Calculated properties

1. BiTlLiCs (11-20) surface (R3m, #160), d_slab = 4.9 Å: r2SCAN meta-GGA ionization potential 3.47 eV
2. WZnO4 (010) surface (P2_1/c, #14), d_slab = 4.7 Å: GAM ionization potential 6.95 eV
3. In2TeSe (P-3m1), sheet, 1 layer: HSEsol (remark: doubtful) ionization potential 5.90 eV
4. rock-salt KBr (001) surface, d_slab = 9.8 Å: HSE06 hybrid DFT ionization potential 6.78 eV [experimental value: KBr (Fm-3m): ionisation energy = 8.37 eV (photoelectric threshold)]
5. RuVBaO6 (11-20) surface (P312, #149), d_slab = 7.7 Å: HSE06 hybrid DFT (remark: not the ground state) ionization potential 6.31 eV
6. Zn5S2Te3 (I-4m2), (100) surface, 8.2 Å film: r²SCAN+rVV10 ionization potential 5.37 eV
7. AlIrF6 (10-10) surface (R-3, #148), d_slab = 7.1 Å: HISS ionization potential 9.10 eV
8. CrCuBaAs2 (100) surface (I-4m2, #119), d_slab = 4.1 Å: HISS ionization potential 4.85 eV